Calculated properties

a-Si₃N₄ with 4.3 F/nm² and 4.3 NH/nm², C atom (in CO; bonded to O, and to N and Si of the surface) of reacted CO (inserted into a surface Si-N bond), surface coverage 0.86 nm⁻² by r²SCAN ΔSCF on r²SCAN+rVV10 geometries (remark: not checked against measurements; one small patch, and a learned potential made the glass; the surface is metastable, as it has a lower form; other products may be lower; less sure, as electrons probably drifted into a level that the hole pulls down) => C 1s core-electron binding energy shift (ΔCEBE) relative to C bound to O in an isolated CO molecule -4.52 eV, final-state effect on the C 1s core-electron binding energy shift from C bonded to O in gaseous CO -3.91 eV